Calculated properties

ordered Mg0.8Cd0.2S (P3m1)
functional: r2SCAN meta-GGA
powder d: 1.55 pm/V
largest d with pump and harmonic polarised alike: 2.32 pm/V
Miller ratio: 0.055 pm/V

AuAl5Te8 (P-42m)
functional: r2SCAN meta-GGA
powder d: 34.5 pm/V
largest d with pump and harmonic polarised alike: 47.2 pm/V
Miller ratio: 0.099 pm/V

BaP (P-62m)
functional: r2SCAN meta-GGA
powder d: 0.49 pm/V
largest d with pump and harmonic polarised alike: 0.71 pm/V
Miller ratio: 0.002 pm/V

Ag3P11 (Cm)
functional: r2SCAN meta-GGA
powder d: 28.0 pm/V
largest d with pump and harmonic polarised alike: 42.1 pm/V
Miller ratio: 0.032 pm/V

MoMg3O6 (R3)
functional: r2SCAN meta-GGA
powder d: 3.03 pm/V
largest d with pump and harmonic polarised alike: 6.30 pm/V
Miller ratio: 0.088 pm/V

Ge2ON2 (Cmc21)
functional: r2SCAN meta-GGA
powder d: 2.71 pm/V
largest d with pump and harmonic polarised alike: 5.61 pm/V
Miller ratio: 0.119 pm/V

Al17O21N3 (P1)
functional: r2SCAN meta-GGA
powder d: 0.10 pm/V
largest d with pump and harmonic polarised alike: 0.17 pm/V
Miller ratio: 0.010 pm/V

In2TeS2 (I41md)
functional: r2SCAN meta-GGA
powder d: 5.67 pm/V
largest d with pump and harmonic polarised alike: 11.8 pm/V
Miller ratio: 0.061 pm/V

MgZnS2 (P3m1)
functional: r2SCAN meta-GGA
powder d: 3.72 pm/V
largest d with pump and harmonic polarised alike: 5.58 pm/V
Miller ratio: 0.084 pm/V

Zn4Se3S (R3m)
functional: r2SCAN meta-GGA
powder d: 15.8 pm/V
largest d with pump and harmonic polarised alike: 22.5 pm/V
Miller ratio: 0.115 pm/V

Li2SeO4·H2O (P21)
functional: r2SCAN meta-GGA
powder d: 0.33 pm/V
largest d with pump and harmonic polarised alike: 0.52 pm/V
Miller ratio: 0.136 pm/V

ordered Hg0.25Zn0.75Se (Pmn21)
functional: r2SCAN meta-GGA
powder d: 22.5 pm/V
largest d with pump and harmonic polarised alike: 45.0 pm/V
Miller ratio: 0.096 pm/V

chalcopyrite CaGeN2
functional: r2SCAN meta-GGA
powder d: 6.94 pm/V
largest d with pump and harmonic polarised alike: 9.48 pm/V
Miller ratio: 0.094 pm/V

KTbGeS4 (P21)
functional: r2SCAN meta-GGA
powder d: 4.18 pm/V
largest d with pump and harmonic polarised alike: 9.95 pm/V
Miller ratio: 0.092 pm/V

AlTa(PO4)2(SO4) (Cc)
functional: r2SCAN meta-GGA
powder d: 1.49 pm/V
largest d with pump and harmonic polarised alike: 2.22 pm/V
Miller ratio: 0.246 pm/V

WSe2 (P63mc)
functional: r2SCAN meta-GGA
powder d: 3.17 pm/V
largest d with pump and harmonic polarised alike: 5.69 pm/V
Miller ratio: 0.003 pm/V

SrK4Si3O9 (Ama2)
functional: r2SCAN meta-GGA
powder d: 0.14 pm/V
largest d with pump and harmonic polarised alike: 0.24 pm/V
Miller ratio: 0.040 pm/V

barite (BaSO4)
functional: r2SCAN meta-GGA
powder d: 0.00 pm/V
largest d with pump and harmonic polarised alike: 0.00 pm/V

AlIn2F9 (P321)
functional: r2SCAN meta-GGA
powder d: 0.06 pm/V
largest d with pump and harmonic polarised alike: 0.08 pm/V
Miller ratio: 0.062 pm/V

K3B3O4(OH)4·2H2O (Cmc21)
functional: r2SCAN meta-GGA
powder d: 0.33 pm/V
largest d with pump and harmonic polarised alike: 0.63 pm/V
Miller ratio: 0.142 pm/V

In2AlAs3 (I-4m2)
functional: r2SCAN meta-GGA
powder d: 69.9 pm/V
largest d with pump and harmonic polarised alike: 95.6 pm/V
Miller ratio: 0.080 pm/V

Zn4TeSe2S (I-42m)
functional: r2SCAN meta-GGA
powder d: 20.6 pm/V
largest d with pump and harmonic polarised alike: 28.1 pm/V
Miller ratio: 0.118 pm/V

InSbSe (Cm)
functional: r2SCAN meta-GGA
powder d: 72.5 pm/V
largest d with pump and harmonic polarised alike: 132 pm/V
Miller ratio: 0.054 pm/V

Ba5B3O9CN (C2221)
functional: r2SCAN meta-GGA
powder d: 0.44 pm/V
largest d with pump and harmonic polarised alike: 0.60 pm/V
Miller ratio: 0.049 pm/V